formula  space group  functional  computed least direct gap [eV]  density [g/cm³]
Al2 Sb2 Te1 Zn1  Cm  HSEsol  1.44  4.75